ScFe6Al6 [Immm, No. 71] by r²SCAN → formation energy -0.3 eV per atom
LaAu3In4 [P4/mmm, No. 123], wavelength: 300, thickness: 10 by PBEsol, for the best-conducting or the mean polarisation → energy of the lowest plasmon for the best-conducting or the mean polarisation 10.80 eV
inverse spinel Zn2SnO4 [Imma, No. 74] by r2SCAN+rVV10 → density 6.48 g/cm³, energy above competing phases 14 meV/atom, cohesive energy 4.38 eV/atom [lab value: Zn2SnO4 (spinel, Fd-3m): density = 6.393 g/cm³ (X-ray density)]
Sc2WO6 [P42/mnm, No. 136] by Boltzmann equation in r2SCAN → share of the lattice thermal conductivity that is tunnelling between modes at 300 K by the Boltzmann equation in r2SCAN 6.16 %, ratio of the lattice thermal conductivity in r2SCAN at 300 K in the best direction to that in the worst 1.09, lattice thermal conductivity in r2SCAN at 300 K in the worst direction 9.58 W/(m K), mean width of the phonons, as a share of their frequency, in r2SCAN at 300 K 2.3 %, mean lattice thermal conductivity at 300 K by the Boltzmann equation in r2SCAN 10.15 W/(m K)
NdAlGe [I41md, No. 109] by r²SCAN (remark: without scattering by electrons; metallic, and in good metals electrons carry most of the heat; the lattice part leaves out scattering by electrons, so may be too high) → lattice thermal conductivity along a at 300 K by the Boltzmann equation in r2SCAN 7.32 W/(m K), lattice thermal conductivity along b at 300 K by the Boltzmann equation in r2SCAN 7.32 W/(m K), lattice thermal conductivity along c at 300 K by the Boltzmann equation in r2SCAN 6.65 W/(m K), mean lattice thermal conductivity with one isotope of each element at 300 K by the Boltzmann equation in r2SCAN 7.51 W/(m K), lattice thermal conductivity in its best direction at 300 K by the Boltzmann equation in r2SCAN 7.32 W/(m K)
(10-1) In3SbS6 surface [P21/m, No. 11] by r2SCAN+rVV10 → surface energy 0.2 J/m²
Ta5Re3 [Im-3m] by r²SCAN → volume 17 Å³ per atom
CuCd2GaTe4 [I-42m, No. 121] by perturbation theory (r2SCAN) → electronic permittivity, as AMSET was given it 9.6
(130) Hf2TiN surface [Cmmm, No. 65] by r²SCAN → surface energy 2.0 J/m²
Li5Fe5Cr2O12 [C2, No. 5] by r2SCAN+U → theoretical least direct gap 1.24 eV
Sr2NbN3 [C2/c, No. 15] by r2SCAN+rVV10 → theoretical band gap 2.6 eV
Nb3Mo3SnSi [R3] by r²SCAN → formation energy -0.3 eV per atom